LiIrF6 (R-3)
functional: RPBE
density of states within about 0.2 eV of the Fermi level: 0.829 states/eV per atom
spin polarisation near the Fermi level: -100 %
largest spin moment on one atom: 0.895 μB